Simulation summary

tetragonal C2MoSi (P-4m2); TPSS; density of states within about 0.4 eV of the Fermi level: 0.651 states/eV per atom
RbTiPBr2 (P-6m2), neutral Ti-on-P antisite, 35-atom cell; LDA; density of states within about 0.4 eV of the Fermi level: 0.467 states/eV per atom